First-principles data

Calculations on the (110) facet of Ag2CdSiSe2Te2 (space group Fmm2, no. 42) (15.1 Å thick) with HSE06 yield an EA of 3.96 eV.
Calculations on NbPd14Ag (space group P4/mmm, no. 123) with r2SCAN yield a D(E) averaged from about 0.4 eV below to about 0.4 eV above EF of 1.015 states/eV per atom.
Calculations on the (010) surface of MgCdZn2Se4 (space group Cm) (10.3 Å film) with HSE06 yield a mean nearest-neighbour distance of 2.472 Å, a separation of the film's two opposite outermost atomic planes of 8.745 Å and a minimum nearest-neighbour distance of 2.389 Å.
With HSE06, we obtain for Zn on the In site (ZnIn) in Zr2PdCu3In2 (space group P-4m2, no. 115) (site fraction 1/8) a D(E) averaged from about 0.4 eV below to about 0.4 eV above EF of 0.225 states/eV per atom.
With r2SCAN, we obtain for Nb4GaC2 (space group R-3m, no. 166) a D(E) averaged from about 0.4 eV below to about 0.4 eV above EF of 0.425 states/eV per atom.
Calculations on RbLiZnO2 (space group C2/m, no. 12) with HSE06 yield a lattice parameter a of 10.88 Å, a b-axis length of 3.389 Å, a c of 8.454 Å and a cell angle beta (conventional cell) of 117.7 °.
With HSE06, we obtain for the (10-10) facet of Nb2PtAl3 (space group P63/mmc, no. 194) (4.5 Å thick) a D(E) averaged from about 0.2 eV below to about 0.2 eV above EF of 0.724 states/eV per atom.
Calculations on a neutral Ru vacancy in LaRu2SiAs (space group I4mm) (25-atom cell) with PBEsol yield a D(E) averaged from about 0.4 eV below to about 0.4 eV above EF of 0.512 states/eV per atom.